Relaxed structures from a DFT study of interstitial Si near the interface of HfO2/SiO2 on Si(001)

They can include metastable forms and reference structures, such as a clean host or a free molecule. Learned potentials proposed many of the starting structures, and made any amorphous part.

A periodic cell (H4Hf33O130Si123), relaxed in r2SCAN:
290
Lattice="10.8885 0 0 0 10.8885 0 1.0762 -0.3654 37.9438" pbc="T T T"
O 2.877 2.771 0.168
O 8.34 8.154 0.206
Si 4.056 3.895 0.315
Si 9.482 9.31 0.271
Si 1.617 1.772 0.445
Si 2.024 7.084 0.402
Si 4.125 9.421 0.407
Si 7.227 7.009 0.509
Si 7.541 1.835 0.574
Si 9.21 3.617 0.604
Si 0.263 8.191 1.546
Si 2.856 0.086 1.609
Si 8.511 0.061 1.72
Si 5.703 2.817 1.656
Si 3.054 5.504 1.739
Si 5.656 8.238 1.738
Si 8.339 5.422 1.797
Si 0.123 2.81 1.865
Si 4.297 1.413 2.97
Si 9.809 6.834 2.995
Si 1.556 9.571 2.991
Si 7.056 9.614 3.041
Si 1.583 4.2 3.076
Si 4.371 6.849 3.128
Si 9.808 1.336 3.195
Si 6.955 4.142 3.152
Si 5.651 0.065 4.376
Si 8.371 2.746 4.432
Si 2.951 2.774 4.366
Si 0.236 5.532 4.438
Si 2.935 8.231 4.374
Si 8.425 8.206 4.358
Si 0.285 -0.012 4.481
Si 5.673 5.506 4.522
Si 4.304 9.581 5.749
Si 1.628 1.41 5.775
Si 7.002 1.404 5.766
Si 4.274 4.122 5.782
Si 9.753 4.131 5.762
Si 1.593 6.891 5.767
Si 7.08 6.875 5.79
Si 9.76 9.54 5.775
Si 8.387 0.04 7.087
Si 2.968 0.053 7.141
Si 0.232 2.765 7.111
Si 5.655 2.769 7.115
Si 2.936 5.516 7.109
Si 8.411 5.487 7.145
Si 0.227 8.203 7.141
Si 5.68 8.226 7.116
Si 4.333 1.414 8.492
Si 9.732 1.403 8.456
Si 7.012 4.122 8.474
Si 1.584 4.158 8.451
Si 4.314 6.848 8.475
Si 9.764 6.851 8.504
Si 1.587 9.567 8.482
Si 7.052 9.586 8.463
Si 11.069 0.017 9.805
Si 5.718 0.056 9.821
Si 8.354 2.747 9.827
Si 2.973 2.827 9.789
Si 5.668 5.483 9.842
Si 11.12 5.484 9.836
Si 2.967 8.217 9.838
Si 8.384 8.219 9.836
Si 1.58 1.432 11.024
Si 9.7 4.142 11.141
Si 4.328 4.131 11.236
Si 1.593 6.848 11.185
Si 7.016 6.863 11.187
Si 4.39 9.573 11.158
Si 9.708 9.573 11.234
Si 7.027 1.387 11.252
Si 3.016 0.153 12.329
Si 11.061 2.706 12.366
Si 8.383 5.526 12.534
Si 11.112 8.206 12.535
Si 5.678 2.751 12.625
Si 2.967 5.527 12.562
Si 5.705 8.211 12.603
Si 8.319 -0.011 12.662
Si 1.707 9.658 13.612
Si 1.517 4.066 13.668
Si 9.777 1.382 13.845
Si 4.274 1.351 13.928
Si 7.05 4.157 13.934
Si 9.751 6.876 13.941
Si 4.272 6.914 13.987
Si 7.002 9.516 14.149
Si 0.542 0.201 15.006
Si 2.576 2.535 15.041
Si 8.738 3.024 15.13
Si 10.955 5.221 15.054
Si 3.267 8.763 15.098
Si 5.881 5.75 15.234
Si 5.069 10.41 15.214
Si 8.227 7.88 15.479
O 1.536 1.378 15.587
O 9.854 4.123 15.646
O 7.043 6.787 15.716
H 0.852 5.818 16.157
O 2.969 3.45 16.33
O 11.042 10.101 16.266
O 8.14 2.277 16.449
O 2.384 8.538 16.494
H 5.32 -0.073 16.628
O 5.212 5.256 16.63
O 8.812 8.085 17.015
Si 1.161 9.292 17.267
Si 2.589 3.452 17.903
Si 7.907 2.681 17.995
O 9.979 5.908 18.017
O 6.481 3.454 18.069
O 1.082 4.051 18.124
Si 5.371 4.63 18.095
O 11.19 8.226 18.112
Si 9.752 7.498 18.213
O 1.815 10.347 18.266
O 2.688 1.918 18.363
O 9.261 3.448 18.493
O 3.849 4.257 18.583
Si 10.495 4.511 18.681
O 7.659 1.343 18.832
Si 1.997 0.743 19.197
O 6.02 5.667 19.176
O 0.563 1.346 19.727
O 9.121 7.771 19.71
O 6.788 9.998 19.916
Si 7.668 0.454 20.167
O 10.683 4.769 20.26
O 9.257 0.163 20.469
O 2.861 0.259 20.458
Si 6.395 5.21 20.702
Si 10.486 1.059 20.978
O 7.821 4.549 21.05
O 2.827 2.953 21.126
O 5.236 4.154 21.131
Hf 5.979 8.749 21.223
Si 9.223 8 21.317
O 3.122 5.738 21.438
O 7.215 1.249 21.495
Si 3.675 4.223 21.541
O 6.326 6.625 21.501
O 10.311 9.009 21.828
O 10.037 2.399 21.854
Hf 9.676 4.48 21.867
O 7.814 8.511 22.033
O 4.188 8.152 22.101
O 11.398 0.39 22.182
Hf 2.729 1.126 22.206
O 9.327 6.584 22.166
O 1.649 7.765 22.238
Si 3.047 7.042 22.429
O 5.662 10.185 22.463
O 4.612 1.503 22.914
O 3.75 4.034 23.235
Hf 0.815 9.294 23.171
O 11.207 4.817 23.266
Hf 7.463 6.716 23.349
O 2.685 10.183 23.271
Hf 6.702 0.999 23.359
O 1.598 2.252 23.474
Si 4.864 2.891 23.834
Hf 10.53 1.691 23.934
O 6.244 5.18 23.924
O 8.691 4.895 23.95
O 3.21 6.565 24.029
O 8.464 1.981 24.07
Hf 4.563 9.576 24.103
O 5.838 7.768 24.157
Hf 1.854 4.033 24.415
O 10.788 -0.127 24.718
Hf 10.262 6.106 24.746
O 11.416 7.864 24.657
O 8.628 7.502 24.816
O 6.388 10.336 24.789
Hf 7.302 3.614 24.961
Hf 5.067 6.198 25.229
O 3.942 0.351 25.346
O 11.055 3.026 25.352
O 1.139 5.516 25.654
O 6.47 1.767 25.75
O 3.618 8.669 25.786
Hf 2.046 7.31 26.024
O 2.659 3.116 26.055
O 5.538 4.279 26.134
Hf 4.533 2.374 26.368
O 6.631 6.465 26.512
O 3.592 6.011 26.581
O 9.66 6.077 26.636
O 8.63 9.828 26.557
Hf 6.783 -0.121 26.741
Hf 10.538 10.487 26.794
O 7.927 3.759 26.919
Hf 8.267 7.688 26.854
O 1.257 9.124 26.892
Hf 3.071 10.374 26.926
O 1.583 0.783 26.976
O 9.997 1.49 27.145
Hf 0.96 2.711 27.3
O 4.822 0.623 27.622
O 6.438 8.933 27.629
Hf 6.505 4.874 27.97
O 1.812 6.92 28.117
O 9.936 7.979 28.105
O 10.395 3.97 28.237
O 7.368 1.073 28.299
O 5.028 3.282 28.322
Hf 8.847 2.56 28.391
O 2.316 3.813 28.439
Hf 3.244 5.602 28.587
O 7.996 6.178 28.637
Hf 9.923 5.907 28.797
O 5.149 6.34 28.896
O 2.856 9.576 28.884
O 10.651 10.38 28.9
Hf 11.692 8.562 29.025
Hf 5.684 1.639 29.396
O 0.969 1.911 29.42
Hf 5.742 8.323 29.443
O 7.314 3.499 29.49
O 5.435 10.44 29.942
O 3.731 1.441 29.996
O 11.052 6.992 30.179
O 9.313 1.933 30.301
Hf 2.422 2.966 30.307
O 7.356 8.189 30.42
O 2.957 5.12 30.482
Hf 10.893 0.547 30.618
Hf 3.528 10.3 30.592
O 9.555 4.707 30.789
O 4.362 8.402 30.94
O 0.998 9.406 30.92
O 5.858 2.511 31.329
Hf 7.957 3.287 31.447
O 1.942 0.887 31.688
O 1.073 3.719 31.707
Si 10.594 4.537 32.002
Si 7.712 8.417 31.981
O 7.077 4.958 32.118
O 3.511 3.385 32.171
O 9.182 7.874 32.236
Hf 11.18 7.898 32.175
O 9.89 0.092 32.301
O 2.392 7.228 32.34
O 7.47 9.968 32.343
Hf 2.519 5.203 32.539
Si 4.847 2.608 32.604
O 7.84 1.722 32.652
O 11.242 5.846 32.677
O 6.505 7.611 32.817
O 3.221 9.854 32.752
Si 8.42 0.257 32.952
O 4.272 1.137 33.005
O 4.73 5.957 33.015
Hf 4.071 7.963 33.017
Si 2.761 0.496 33.063
O 9.768 3.621 33.1
Si 6.38 5.956 33.146
O 5.469 3.347 33.915
O 11.204 8.754 33.963
O 1.933 0.782 34.385
O 2.433 5.213 34.495
O 8.264 0.086 34.576
O 7.2 5.848 34.55
Si 9.99 3.462 34.761
O 3.422 7.636 34.876
O 11.515 2.902 35.095
O 8.79 2.536 35.284
O 9.654 4.937 35.317
O 9.265 7.493 35.268
O 3.494 2.569 35.379
Si 5.122 2.823 35.433
Si 10.759 8.173 35.391
Si 1.963 1.982 35.485
Si 8.501 6.083 35.504
Si 2.44 6.48 35.496
Si 7.819 1.263 35.589
O 6.205 1.591 35.581
O 11.824 7.018 35.776
O 10.81 9.27 36.619
O 5.454 3.846 36.657
O 1.864 1.304 36.953
O 2.862 5.907 36.958
O 7.878 6.021 37.003
O 8.184 0.797 37.082
H 5.843 9.62 37.133
H 10.781 3.674 37.223
O 4.117 7.915 37.891

A periodic cell (H4Hf33O130Si123), relaxed in r2SCAN:
290
Lattice="10.8885 0 0 0 10.8885 0 1.0762 -0.3654 37.9438" pbc="T T T"
O 2.859 2.753 0.149
O 8.32 8.135 0.195
Si 4.042 3.874 0.29
Si 9.469 9.284 0.26
Si 1.602 1.748 0.424
Si 2.013 7.063 0.376
Si 4.109 9.404 0.403
Si 7.21 6.985 0.49
Si 7.523 1.811 0.56
Si 9.192 3.594 0.593
Si 0.249 8.165 1.534
Si 2.837 0.068 1.605
Si 5.685 2.797 1.642
Si 8.496 0.039 1.71
Si 3.039 5.484 1.721
Si 5.638 8.214 1.729
Si 0.107 2.785 1.849
Si 8.319 5.401 1.786
Si 4.279 1.398 2.964
Si 9.79 6.815 2.986
Si 1.535 9.552 2.987
Si 7.037 9.594 3.033
Si 6.933 4.125 3.145
Si 1.565 4.181 3.063
Si 4.35 6.829 3.122
Si 9.789 1.318 3.189
Si 5.633 0.049 4.37
Si 8.351 2.732 4.429
Si 2.934 2.76 4.362
Si 0.218 5.515 4.429
Si 2.916 8.214 4.375
Si 8.407 8.188 4.353
Si 0.263 -0.03 4.482
Si 5.652 5.489 4.521
Si 4.285 9.57 5.749
Si 1.61 1.397 5.774
Si 6.978 1.391 5.766
Si 4.253 4.105 5.785
Si 9.733 4.119 5.76
Si 1.568 6.873 5.768
Si 7.061 6.861 5.79
Si 9.735 9.522 5.779
Si 2.952 0.044 7.146
Si 8.361 0.027 7.09
Si 0.214 2.755 7.111
Si 5.633 2.754 7.127
Si 2.909 5.497 7.113
Si 8.395 5.478 7.15
Si 0.204 8.187 7.15
Si 5.662 8.218 7.117
Si 4.306 1.408 8.516
Si 9.715 1.39 8.452
Si 1.557 4.145 8.469
Si 6.998 4.11 8.479
Si 4.29 6.837 8.466
Si 9.742 6.839 8.525
Si 1.567 9.559 8.485
Si 7.023 9.583 8.477
Si 11.052 0.015 9.81
Si 8.347 2.732 9.829
Si 2.938 2.816 9.822
Si 5.642 5.477 9.834
Si 2.947 8.204 9.835
Si 5.688 0.048 9.853
Si 11.098 5.47 9.867
Si 8.364 8.225 9.851
Si 1.541 1.418 11.069
Si 4.304 4.141 11.242
Si 9.683 4.109 11.173
Si 1.582 6.849 11.201
Si 6.976 6.868 11.179
Si 4.344 9.556 11.181
Si 9.7 9.582 11.248
Si 7.025 1.385 11.263
Si 2.955 0.112 12.374
Si 11.037 2.685 12.448
Si 8.336 5.52 12.506
Si 11.103 8.213 12.548
Si 5.665 2.762 12.611
Si 2.962 5.545 12.592
Si 5.668 8.201 12.62
Si 8.323 -0.001 12.69
Si 1.531 4.073 13.702
Si 1.652 9.644 13.726
Si 4.28 1.337 13.888
Si 6.992 4.199 13.931
Si 9.719 6.854 13.885
Si 9.74 1.372 13.966
Si 4.242 6.943 14.054
Si 6.993 9.506 14.132
Si 2.629 2.526 15.032
Si 10.941 5.245 15.035
Si 8.672 3.098 15.139
Si 0.537 0.213 15.152
Si 3.281 8.822 15.194
Si 5.095 10.44 15.211
Si 5.841 5.773 15.309
Si 8.222 7.86 15.424
O 1.56 1.413 15.576
O 9.831 4.16 15.632
O 7.043 6.781 15.767
H 0.838 5.893 16.108
O 3.104 3.278 16.391
O 7.939 2.53 16.479
H 5.361 -0.01 16.612
O 11.197 10.278 16.555
O 5.152 5.322 16.721
O 2.521 8.72 16.671
O 8.927 8.119 16.89
Si 1.287 9.381 17.512
Si 2.582 3.326 17.92
O 10.05 5.928 17.931
Si 7.884 2.921 18.039
O 1.103 4.015 17.985
Si 9.807 7.517 18.123
O 11.257 8.218 18.14
Si 5.242 4.741 18.214
O 6.588 3.852 18.332
O 9.327 3.507 18.474
O 2.558 1.857 18.558
O 3.822 4.085 18.647
Si 10.574 4.546 18.607
O 1.897 10.247 18.727
O 7.595 1.557 18.824
O 5.396 5.872 19.372
Si 1.953 0.749 19.548
O 9.051 7.773 19.548
O 11.331 1.254 19.919
O 6.579 10.411 20.055
Si 7.48 0.839 20.241
O 10.849 4.795 20.169
O 8.975 0.568 20.777
O 2.784 0.597 20.913
Si 5.259 5.827 20.959
Si 9.283 7.992 21.138
Si 10.409 1.133 21.219
O 6.734 1.853 21.334
O 8.048 4.205 21.254
O 3.77 6.104 21.546
O 10.493 8.93 21.477
O 5.391 4.176 21.596
O 6.373 6.735 21.588
Hf 6.189 9.401 21.643
Hf 9.974 4.567 21.869
O 9.377 6.574 21.993
O 7.987 8.547 21.978
O 10.244 2.52 22.101
Si 6.972 3.352 22.06
O 1.755 7.762 22.142
O 2.805 3.204 22.21
O 4.343 8.547 22.207
O 11.067 0.28 22.427
Si 3.246 7.379 22.437
O 4.95 -0.071 22.724
Si 4.221 3.695 22.731
Hf 3.09 0.968 22.826
Hf 0.695 9.189 23.137
O 11.425 4.966 23.223
Hf 7.623 6.763 23.276
Hf 6.604 0.974 23.519
O 4.763 2.321 23.455
O 2.497 10.004 23.522
O 6.504 5.178 23.823
O 1.631 1.858 23.9
O 3.838 4.72 23.923
O 8.925 4.839 23.941
Hf 10.511 1.504 24.128
O 3.422 7.26 24.119
O 5.985 7.742 24.149
O 8.511 1.777 24.152
Hf 4.465 9.355 24.242
Hf 1.869 3.865 24.274
O 11.484 7.77 24.645
Hf 10.424 5.989 24.849
O 8.781 7.415 24.829
O 6.256 10.208 24.848
O 10.71 10.519 24.798
Hf 7.492 3.599 24.866
Hf 5.106 6.069 25.045
O 3.805 0.508 25.218
O 11.01 3.19 25.331
O 6.467 1.704 25.561
O 1.396 5.503 25.614
O 5.638 4.119 25.864
O 2.745 3.087 26.002
Hf 2.163 7.356 26.011
O 3.717 8.821 26.086
Hf 4.604 2.329 26.18
O 6.698 6.319 26.41
O 8.604 9.727 26.547
O 3.784 6.084 26.563
O 9.778 5.997 26.709
Hf 6.799 10.626 26.739
Hf 8.304 7.583 26.827
Hf 10.506 10.417 26.823
O 1.459 0.814 26.905
O 7.988 3.691 26.866
O 1.256 9.12 26.906
Hf 3.019 10.503 26.949
O 9.948 1.469 26.984
Hf 0.969 2.757 27.209
O 4.799 0.666 27.514
O 6.467 8.82 27.607
Hf 6.529 4.816 27.832
O 5.045 3.234 28.113
O 1.936 6.964 28.118
O 9.934 7.942 28.123
O 7.359 1.035 28.206
Hf 8.878 2.486 28.342
O 10.4 3.916 28.253
O 2.315 3.807 28.386
Hf 3.294 5.572 28.524
O 7.991 6.107 28.59
Hf 9.922 5.847 28.832
O 5.214 6.256 28.889
O 2.762 9.727 28.908
O 10.609 10.361 28.912
Hf 11.693 8.533 29.024
Hf 5.699 1.665 29.302
O 0.957 1.886 29.386
O 7.288 3.417 29.413
Hf 5.768 8.225 29.411
O 5.47 10.442 29.826
O 3.762 1.473 29.931
O 11.094 6.926 30.163
O 9.291 1.895 30.273
Hf 2.404 2.949 30.253
O 2.991 5.084 30.431
O 7.377 8.143 30.399
Hf 10.901 0.519 30.611
Hf 3.609 10.332 30.56
O 9.538 4.675 30.778
O 4.377 8.399 30.876
O 0.908 9.369 30.926
O 5.845 2.513 31.269
Hf 7.935 3.245 31.393
O 1.97 0.853 31.638
O 1.066 3.7 31.661
Si 10.585 4.502 31.989
Si 7.717 8.388 31.96
O 3.491 3.347 32.143
O 7.083 4.928 32.086
O 9.178 7.828 32.229
Hf 11.172 7.859 32.168
O 9.892 0.117 32.308
O 2.396 7.2 32.291
O 7.484 9.943 32.307
Hf 2.518 5.173 32.489
O 7.803 1.702 32.623
Si 4.843 2.588 32.556
O 11.238 5.805 32.669
O 3.236 9.824 32.714
O 6.501 7.587 32.787
Si 8.41 0.247 32.93
O 4.29 1.099 32.937
Si 2.772 0.465 33.023
O 4.734 5.928 32.97
Hf 4.069 7.931 32.973
O 9.771 3.575 33.081
Si 6.384 5.927 33.111
O 5.459 3.317 33.877
O 11.203 8.73 33.949
O 1.944 0.759 34.343
O 2.447 5.192 34.451
O 7.199 5.824 34.52
O 8.24 0.064 34.552
Si 9.987 3.427 34.74
O 3.428 7.612 34.832
O 11.512 2.869 35.078
O 3.49 2.54 35.348
O 8.787 2.504 35.267
O 9.647 4.904 35.294
O 9.269 7.46 35.253
Si 5.115 2.803 35.4
Si 10.761 8.142 35.375
Si 1.962 1.95 35.456
Si 8.497 6.053 35.481
Si 2.449 6.453 35.458
Si 7.807 1.239 35.571
O 6.195 1.572 35.558
O 11.833 6.989 35.748
O 5.44 3.823 36.632
O 10.808 9.235 36.608
O 1.864 1.269 36.924
O 2.874 5.889 36.924
O 7.871 5.995 36.98
O 8.167 0.774 37.067
H 5.83 9.61 37.134
H 10.76 3.652 37.211
O 4.099 7.904 37.877

A periodic cell (H4Hf33O130Si123, charge +2), relaxed in HSE06:
290
Lattice="10.8885 0 0 0 10.8885 0 1.0762 -0.3654 37.9438" pbc="T T T"
O 2.868 2.714 0.128
O 8.335 8.098 0.205
Si 4.036 3.845 0.318
Si 9.469 9.259 0.314
Si 1.614 1.72 0.447
Si 2.01 7.042 0.427
Si 4.107 9.367 0.416
Si 7.22 6.964 0.536
Si 7.524 1.794 0.605
Si 9.19 3.567 0.627
Si 2.849 0.04 1.617
Si 0.255 8.147 1.575
Si 8.493 0.015 1.739
Si 5.684 2.779 1.668
Si 3.044 5.455 1.747
Si 5.643 8.195 1.748
Si 8.333 5.38 1.815
Si 0.121 2.765 1.861
Si 4.285 1.372 2.977
Si 9.802 6.791 3.012
Si 1.55 9.535 3.006
Si 1.573 4.155 3.082
Si 4.365 6.802 3.135
Si 7.042 9.569 3.054
Si 9.806 1.294 3.196
Si 6.942 4.104 3.16
Si 5.645 0.031 4.379
Si 2.946 2.736 4.371
Si 8.37 2.71 4.425
Si 0.234 5.493 4.443
Si 2.934 8.193 4.377
Si 8.419 8.167 4.365
Si 5.67 5.469 4.532
Si 0.28 10.841 4.49
Si 4.302 9.547 5.749
Si 1.627 1.376 5.779
Si 7.002 1.372 5.759
Si 4.273 4.083 5.785
Si 9.749 4.095 5.758
Si 7.079 6.84 5.795
Si 1.59 6.855 5.767
Si 9.754 9.504 5.778
Si 2.973 0.023 7.14
Si 8.386 0.013 7.08
Si 0.234 2.737 7.105
Si 5.663 2.736 7.113
Si 2.937 5.483 7.103
Si 8.418 5.456 7.143
Si 0.229 8.171 7.139
Si 5.681 8.199 7.112
Si 9.738 1.374 8.442
Si 1.587 4.128 8.445
Si 4.341 1.385 8.49
Si 7.022 4.092 8.467
Si 4.313 6.821 8.46
Si 9.769 6.821 8.503
Si 1.592 9.537 8.475
Si 7.05 9.566 8.455
Si 5.717 0.026 9.826
Si 11.082 -0.001 9.789
Si 8.373 2.718 9.814
Si 2.983 2.804 9.779
Si 5.672 5.462 9.816
Si 11.138 5.46 9.832
Si 2.974 8.19 9.828
Si 8.392 8.209 9.816
Si 1.601 1.4 11.013
Si 9.729 4.106 11.127
Si 7.007 6.862 11.145
Si 7.045 1.363 11.232
Si 4.334 4.123 11.214
Si 1.61 6.828 11.184
Si 4.382 9.541 11.163
Si 9.727 9.558 11.211
Si 3.003 0.111 12.345
Si 11.113 2.686 12.362
Si 8.391 5.529 12.451
Si 11.13 8.199 12.517
Si 8.347 -0.028 12.637
Si 5.687 2.739 12.576
Si 3 5.526 12.567
Si 5.702 8.183 12.6
Si 1.569 4.057 13.677
Si 1.699 9.625 13.67
Si 9.819 1.354 13.819
Si 7.053 4.187 13.833
Si 4.303 1.335 13.885
Si 9.743 6.859 13.868
Si 4.279 6.914 14.034
Si 7.019 9.497 14.104
Si 2.63 2.502 15.031
Si 8.762 3.07 14.964
Si 10.964 5.234 14.985
Si 0.56 0.196 15.061
Si 5.912 5.723 15.228
Si 3.304 8.8 15.155
Si 5.116 10.418 15.179
Si 8.226 7.854 15.406
O 1.57 1.377 15.57
O 9.861 4.137 15.573
O 7.061 6.762 15.745
H 0.82 5.856 16.105
O 8.071 2.349 16.252
O 3.058 3.256 16.418
O 11.15 10.225 16.44
H 5.382 -0.054 16.588
O 5.29 5.138 16.631
O 2.512 8.714 16.634
O 8.874 8.113 16.919
Si 1.247 9.374 17.412
Si 7.959 2.631 17.806
Si 2.568 3.384 17.937
O 1.094 4.091 18.041
O 9.98 5.933 17.991
O 6.498 3.295 18.099
Si 5.38 4.463 18.065
Si 9.786 7.532 18.117
O 11.237 8.225 18.115
O 9.255 3.455 18.355
O 7.945 1.161 18.489
O 3.879 4.121 18.616
Si 10.49 4.506 18.56
O 1.807 10.306 18.614
O 2.466 1.958 18.667
O 5.98 5.501 19.202
Si 1.814 0.756 19.491
O 9.077 7.823 19.6
O 11.172 1.202 19.906
Si 7.51 0.737 19.959
O 6.549 10.322 19.977
O 10.649 4.674 20.166
O 6.882 2.075 20.634
Si 6.427 5.325 20.71
O 8.827 0.402 20.855
O 2.621 0.526 20.867
Si 10.246 1.082 21.197
O 7.746 4.564 21.222
Si 9.275 8.026 21.188
Hf 6.082 8.918 21.238
O 6.321 6.747 21.428
O 5.31 4.182 21.454
O 3.395 5.906 21.599
O 10.406 8.984 21.667
Hf 9.802 4.526 21.855
O 9.984 2.488 22.048
Si 6.282 2.78 21.96
O 9.35 6.598 22.031
O 4.236 8.383 21.956
O 7.896 8.551 21.965
O 2.775 3.286 22.098
O 1.659 7.859 22.14
O 5.024 1.734 22.244
Si 3.809 4.479 22.19
O 10.975 0.337 22.44
Si 3.094 7.303 22.357
Hf 3.06 1.184 22.651
O 5.77 10.176 22.719
O 11.323 4.905 23.175
Hf 0.757 9.338 23.172
Hf 7.606 6.685 23.286
O 2.7 10.135 23.444
O 1.556 1.937 23.741
O 3.839 4.647 23.823
O 6.475 5.118 23.814
Hf 6.209 0.931 23.889
O 8.875 4.854 23.937
O 3.385 7.248 24.036
Hf 10.41 1.562 24.098
O 5.926 7.633 24.085
Hf 4.504 9.154 24.073
O 8.401 1.801 24.234
Hf 1.832 3.873 24.262
O 4.266 1.255 24.522
O 11.469 7.87 24.651
Hf 10.404 6.062 24.781
O 8.708 7.414 24.801
O 10.732 10.61 24.828
Hf 7.482 3.583 24.897
Hf 5.056 5.981 25.017
O 5.995 10.16 25.141
O 10.999 3.143 25.339
O 1.365 5.557 25.516
O 6.458 1.769 25.722
O 5.575 4.119 25.892
O 3.574 8.983 25.949
O 2.68 3.124 25.992
Hf 2.122 7.38 26.028
Hf 4.528 2.41 26.26
O 6.655 6.298 26.384
O 3.745 6.151 26.546
O 8.552 9.724 26.576
O 9.785 6.033 26.662
Hf 8.27 7.539 26.838
Hf 10.448 10.414 26.846
O 1.563 0.8 26.873
O 7.956 3.719 26.867
Hf 6.719 10.549 26.947
O 1.189 9.096 27.003
O 9.973 1.46 27.073
Hf 0.936 2.724 27.244
Hf 2.916 10.369 27.241
O 4.652 0.62 27.368
O 6.478 8.725 27.704
Hf 6.506 4.83 27.858
O 1.892 6.958 28.117
O 5.021 3.261 28.186
O 10.371 3.913 28.243
O 9.855 7.91 28.174
O 7.299 1.061 28.273
Hf 8.848 2.495 28.393
O 2.292 3.796 28.382
Hf 3.246 5.568 28.549
O 7.958 6.109 28.563
Hf 9.894 5.827 28.852
O 5.175 6.234 28.906
O 10.587 10.351 28.912
Hf 11.586 8.49 29.096
O 2.697 9.659 29.08
Hf 5.678 1.727 29.382
O 0.95 1.863 29.375
O 7.277 3.442 29.444
Hf 5.784 8.147 29.515
O 5.462 10.443 29.754
O 3.743 1.456 29.919
O 11.057 6.859 30.174
O 9.279 1.893 30.275
Hf 2.372 2.945 30.268
O 2.942 5.073 30.427
O 7.388 8.071 30.487
Hf 10.871 0.493 30.648
Hf 3.681 10.343 30.674
O 9.526 4.657 30.788
O 4.427 8.432 30.958
O 11.62 9.329 30.973
O 5.82 2.52 31.29
Hf 7.931 3.255 31.461
O 1.941 0.798 31.634
O 1.044 3.667 31.666
Si 10.572 4.475 32.005
O 3.471 3.337 32.131
O 7.052 4.922 32.127
Si 7.712 8.347 32.051
O 9.863 0.144 32.329
O 2.396 7.186 32.321
O 9.16 7.768 32.312
Hf 11.143 7.829 32.27
O 7.488 9.912 32.333
Hf 2.507 5.162 32.54
O 7.759 1.671 32.604
Si 4.806 2.568 32.578
O 11.244 5.766 32.677
O 3.199 9.799 32.747
O 4.245 1.051 32.839
O 6.479 7.57 32.864
Si 8.384 0.237 32.965
Si 2.717 0.438 33.046
O 4.716 5.915 33.013
O 9.739 3.559 33.082
Hf 4.05 7.906 33.081
Si 6.366 5.906 33.179
O 5.422 3.267 33.894
O 11.173 8.719 34.005
O 1.905 0.751 34.351
O 2.429 5.188 34.476
O 8.208 0.057 34.571
O 7.183 5.794 34.568
Si 9.965 3.406 34.769
O 3.394 7.586 34.889
O 11.491 2.848 35.076
O 8.754 2.483 35.246
O 3.467 2.503 35.324
O 9.628 4.886 35.291
O 9.247 7.439 35.279
Si 5.09 2.767 35.441
Si 10.73 8.126 35.442
Si 1.937 1.93 35.49
Si 8.484 6.032 35.535
Si 2.413 6.424 35.525
Si 7.785 1.224 35.611
O 6.173 1.541 35.564
O 11.797 6.955 35.754
O 5.422 3.799 36.642
O 10.807 9.214 36.652
O 1.861 1.245 36.939
O 2.835 5.863 36.971
O 7.873 5.965 37.022
O 8.164 0.78 37.092
H 5.818 9.56 37.134
H 10.717 3.606 37.221
O 4.098 7.866 37.89
